Computed values

PBEsol run on C7 Nb2 Ta3 V2 (R3m) finished: enthalpy of formation = -0.60 eV/atom
MACE-MPA-0 (machine-learned potential) run on EuB3O6 (C2/c), neutral O vacancy (site 2 of 3), 40-atom cell, from the pure elements finished: defect formation energy = 1.48 eV